First-principles data

A silicon–titanium defect pair (Si_Zr–Ti_Zr) in baddeleyite (zirconium(IV) oxide) (charge -1, spin 1/2, about C1 symmetry, nucleus: Zr with 7 O at 2.07 to 2.25 Å, 3.37 Å from the atom with the most spin) was studied in DD-PBE0 on HSE06 geometries (remark: hardly checked against measurements for such a metal; the isotropic part is numerically unsure by about 3 MHz; the isotropic part lacks core polarization), where its isotropic ⁹¹Zr HFCC equals -3.17 MHz.